Calculated properties

RPBE predicts that Cd6S3Se2Te in P3m1 (+0.75% biaxial strain in the (0001) plane) (remark: doubtful: so small a gap may close between the k-points) has a computed VBM–CBM gap of 0.1 eV. WC predicts that AgFe in R-3m (biaxially strained by +1.6% in the (10-10) plane, cell otherwise fixed) has a computed VBM–CBM gap of 0.0 eV. PBE gives CrSeO<sub>6</sub> in Pmma a computed VBM–CBM gap of 0.0 eV. vdW-DF-cx gives ZnHgOS in P3m1 a computed VBM–CBM gap of 0.0 eV.